DFT results

Formula  Space group  Functional  Result
Rb2KV2F7  I4/mmm  r2SCAN+U  nearest-neighbour V–F distance 2.07 Å; nearest-neighbour Rb–F distance 2.80 Å; nearest-neighbour K–F distance 2.90 Å
SrPtZn2  R-3m, rhombohedral  r2SCAN  free-carrier plasma frequency 5.36 eV; Fermi velocity v_F (rms) 7.35 ×10⁵ m/s; λ × ρ_0 14.1 ×10⁻¹⁶ Ω m²; minimum unscreened plasma frequency 2.63 eV; maximum Drude plasma frequency 6.30 eV; resistivity–mean free path product along the best axis 10.7 ×10⁻¹⁶ Ω m²
Eu2SbH  P4/nmm, tetragonal  r2SCAN  formation energy per atom -1.1 eV/atom
SrMnCl5  C2/c, monoclinic  r2SCAN+U+rVV10  cell volume per atom 27 Å³ per atom